Calculated properties

compound & symmetry & system & theory & cell volume per atom [Å³ per atom] \\
\hline
Ge$_{8}$SiC$_{7}$ & P3m1, trigonal & at 0.5 GPa & LDA & 12.8 \\